Task: estimate the r2SCAN result for Ba2AlNbO6 (R-3m).
Answer: density 6.06 g cm⁻³, formation energy with respect to competing phases 36 meV/atom and atomisation energy per atom 6.31 eV per atom

Q: What does r²SCAN+rVV10 give for K2BrCl5 (P-1)?
A: The density is 2.48 g cm⁻³ and the atomisation energy per atom is 2.48 eV per atom.